Calculated properties

crystal	space group	case	theory	remark	result	lab value
Au2O3Cl	R-3m	-	WC	-	volume 16.1 Å³ per atom	-
SiO2	P6322	-1.5% biaxial strain in the (11-20) plane	PBE+D3	doubtful: the cell may not be fully relaxed	mean electron effective mass 0.56 electron masses	SiO2 (amorphous): electron mass 0.5 m_e (film, tunnelling effective mass, thermally grown thin oxide, Fowler-Nordheim tunnelling)
ordered Hf0.5Zr0.5O2	I-4m2	-	PET-OMat-S (machine-learned potential)	without LO-TO splitting	highest zone-center phonon frequency 621 cm⁻¹	-
Sn4S3Se2Te3	Pm	-1.2% uniaxial strain along [010]	PBE+D3(BJ)	-	lattice constant a 6.681 Å; lattice constant b 3.814 Å; lattice constant c 12.45 Å; density 5.818 g/cm³; mean distance to the nearest neighbour 2.733 Å; shortest distance from Te to its first shell of neighbours 2.900 Å	-
ZrSi	Fm-3m	-	WC	-	density of states within about 0.2 eV of the Fermi level 0.255 states/eV per atom; mean Fermi velocity 4.371 10⁵ m/s	-
Mo2VReS8	P-6m2	biaxial ε_∥ = -2%, (0001) plane	PBE+D3(BJ)	-	strain normal to the (0001) plane 1.008 %	-
Hf2TiSnO8	P2	-	PBEsol	-	density 7.797 g/cm³; mean distance to the nearest neighbour 1.978 Å; lattice constant a 4.776 Å; lattice constant b 5.672 Å; lattice constant c 5.123 Å; β of the conventional cell 90.60 °	-
Pb2ZrSnO6	Pmm2	-	PBE	doubtful	hole mass (harmonic mean over directions) 0.927 m_e	-